Simulation summary

With HSEsol, we obtain for In3LiP2Te2 (P-4m2, #115) a V/N of 28.1 Å^3/atom.

Calculations on Fe3Pb2O6Cl (P-1, #2) with r2SCAN+U yield a V/N of 16.7 Å^3/atom.